crystal & case & functional & remark & result \\
\hline
amorphous InGaZnO4 of low density (4.75 g/cm³) & Ga atom (bonded to 4 O; 3.86 Å from the defect) at interstitial H (charge -1; as a hydroxyl; nearest metals Ga at 2.4 Å, Ga at 2.5 Å, Zn at 2.5 Å, Zn at 3.2 Å and In at 3.4 Å) & r2SCAN meta-GGA & such values missed their lab check; a learned potential made the glass; metals trap two of the electrons, and in HSE06 such forms are almost never as stable as charge +1; includes a lasting rearrangement of the glass & C_Q (e²qQ/h) of ⁷¹Ga 26.8 MHz; EFG tensor asymmetry 0.79 \\
aqueous cleavage of the Si-O bond of Si(CH2NH2)(OH)2-OSiH3 (a cluster model of a low-k film or a silane's monolayer) by F⁻ & 3 additional explicit water molecules, 1 M etchant, associative mechanism & r2SCAN-D4/SMD//B3LYP-D4 & this method missed its lab check & reactant-complex free energy at 25 °C, referenced to the free reactants -17.8 kJ mol⁻¹; ΔG of TS1 for Si-F bond formation at 25 °C with respect to the separate reactants 12.6 kJ mol⁻¹; Gibbs free energy change for forming the intermediate adduct from the separated reactants at 25 °C 5.9 kJ mol⁻¹; Gibbs energy at 25 °C of the second transition state, where the silicon–oxygen bond breaks, referenced to infinitely separated reactants 31.6 kJ mol⁻¹; free energy of the product complex with respect to the isolated reactants at 25 °C -8.0 kJ mol⁻¹ \\
pair of neutral Sb and Hf atoms in vacuum & lowest state found, head-on (180° c.m. scattering), c.m. energies & scalar-relativistic Hartree-Fock & not checked against measurements & turning-point distance for a collision energy of 300 eV 0.990 Å; turning-point distance for a collision energy of 1000 eV 0.739 Å; turning-point distance for a collision energy of 3000 eV 0.544 Å \\
amorphous Al2O3 with 7.2 OH per nm² & reaction Ru(tmm)(CO)3 → Ru(tmm)(CO)2* + CO (Ru(tmm)(CO)3 = tricarbonyl(trimethylenemethane)ruthenium) at a full inhibitor layer of acetic acid (bound by AcOH + OH* → C2H3O2* + H2O; 5.4 per nm²), less one molecule per cell,, 1.11 nm² cell & optB88-vdW//r2SCAN+rVV10 & not checked against measurements; from a constrained structure, not a true saddle; one patch of a glass that a learned potential made; the reference layer relaxed to a lower form; the slab has a lower form & transition-state energy referenced to the reactants at infinite separation 2.48 eV; activation barrier from the adsorbed state 3.26 eV; ΔE$_{TS}$, inhibited minus uninhibited surface, each at its best site 1.91 eV \\